{"compound": "HF-dosed clean amorphous HfO2, 2.5 HF/nm²", "system": "recoil ejection of OH from the surface, kick along the outward normal to the group OH as a whole, which has 3 O-Hf bonds to the surface and whose O lies 1.76 Å below the highest atom, 1.19 nm² cell at 0 K, one trajectory after a recoil of 8.592 eV", "method": "r²SCAN molecular dynamics", "remark": "a learned potential made the glass", "magnetic moment within the OH's atomic spheres (at 62.18 fs) [μB]": 0.50, "magnetic moment within the OH's atomic spheres (at 76.51 fs) [μB]": 0.50}